First-principles data

RPBE run on La₂Pt₂Pb (001) (P4/mbm) finished: DFT-RPBE adsorption energy E_ads of C = 3.08 eV, CH₃ adsorption energy using the revised PBE functional of Hammer, Hansen and Nørskov = 0.54 eV, energy of adsorption of C minus that of CH₃ using the Hammer–Hansen–Nørskov revised PBE (RPBE) functional = 2.55 eV
r2SCAN+rVV10 run on LiBiWO₆ (P312) finished: mass density = 8.32 g/cm3, E_compound − E_competing phases = 159 meV per atom, cohesion energy = 5.04 eV per atom
HSE06 run on CoRhO₂(OH)₂ (Cm) finished: calculated band gap E_g = 1.88 eV
r2SCAN+D4 run on AgOF (P2₁/c) finished: mean atomic volume = 13.2 Å³ per atom
PET-MAD corrected by r2SCAN, by classical dynamics run on NaGaF₄ (C2), element: Na, temperature: 600, vacancies: 2 (remark: an upper limit) finished: log₁₀ D*(Na) (value or upper bound, 600 K, 2% Na vacancies, MD with a DFT-corrected MLIP) = -6.72 cm²/s, logarithm of the sodium ion conductivity (or its upper limit) at 600 K with 2% vacancies on the sodium sublattice = -2.20 log₁₀ of S/cm
GGA-PBE run on Sr₂ScSn₂ (Cmmm) finished: heat of formation = -0.62 eV per atom
DD-r2SCANH with spin-orbit coupling run on AlOBr (aluminium oxybromide) (Pmmn) finished: energy by which the lowest direct gap exceeds the band gap with the DD-r2SCANH functional = 0.24 eV
r2SCAN+rVV10 run on TlPb2Cl7 (C2/m) finished: heat of formation = -1.24 eV per atom
GGA-PBE run on TiPS (Immm) finished: mass density = 3.97 g/cm3, E_compound − E_competing phases = 11 meV per atom, cohesion energy = 5.02 eV per atom, Fermi-level density of states = 0.13 per eV per atom
optB86b-vdW run on LiBiTeO₆ (R3) finished: net magnetic moment μ = 0.00 μB per atom
r²SCAN run on CuS (cupric sulfide) (F4̄3m) finished: net magnetic moment μ = 0.00 μB per atom
r²SCAN run on NaNi2Si2 (I4/mmm) finished: mean atomic volume = 14.5 Å³ per atom
r²SCAN run on LaAgPb (101̄2) (P6₃mc) finished: molecular CH₄ adsorption energy (DFT, r2SCAN) = -0.23 eV
PBEsol run on HfO2: the (−111) surface of monoclinic HfO2 with 2 F, 2 N, 1 O and 1 H added, structure a6862b finished: E − E_initial = -0.75 eV
r²SCAN run on cubic rubidium magnesium hydride finished: electronic dielectric constant = 3.44, lowest zone-center optical phonon frequency = 180 cm⁻¹, highest Γ-point phonon frequency including LO–TO splitting = 1155 cm⁻¹
r²SCAN run on K₂MgSiTe₄ (I4̄2m) finished: mass density = 3.99 g/cm3, cohesion energy = 3.03 eV per atom